compound  space group  theory  remark  KAu₄Sn₂–KAu₄Ge₂ mixing energy (I4/mcm endmembers as reference) [meV per atom]
Au₄GeKSn  Ima2, #46  PET-OMAD-S (machine-learned potential)  doubtful: the cell and its end members may not have kept one structure  4.180